First-principles data

Task: estimate the ωB97X-D3(BJ) result for the gas-phase ligand exchange RhCl3 + SiH(CH3)3 → RhHCl2 + SiCl(CH3)3 (remark: a ground state's spin is unsure).
Answer: reaction entropy at 298 K and 1 bar 15.6 J/(mol K) and zero-point contribution to the reaction enthalpy -3.4 kJ/mol

Task: estimate the hybrid DFT (HSE06) result for Ag_ad on free-standing ML InSe (remark: not checked against measurements).
Answer: binding energy of the free neutral atom to the sheet (positive if bound) 0.51 eV